DFT results

Calculations on ordered Rb0.25K0.25Na0.5Br in P2/m with r2SCAN+rVV10 yield an effective hole mass 9° away from the [101] direction of 2.9 m₀, a hole effective mass along b of 3.5 m₀ and an effective hole mass 11° away from the [10−1] direction of 3.7 m₀. With r2SCAN meta-GGA, we obtain for Y6C2ON2 in C2/m a L* value of 61, an a* of 0.00, a CIE 1976 b* coordinate of 6 and a C* of 6. Calculations on Ba3CaTiWO9 in P6_3mc with r2SCAN meta-GGA yield a main component V_zz of the EFG tensor at Ca of -1.03 ×10²¹ V/m², a Ca quadrupolar asymmetry parameter η_Q of 0.00, a magnitude of C_Q(Ca) of 1.01 MHz, a highest pure quadrupole resonance frequency of calcium of 0.217 MHz, a main component V_zz of the EFG tensor at Ti of 3.40 ×10²¹ V/m² and a Ti quadrupolar asymmetry parameter η_Q of 0.00. With r2SCAN meta-GGA, we obtain for Ag3Ga5 in Pmm2 a mass per unit volume of 8.06 g cm⁻³.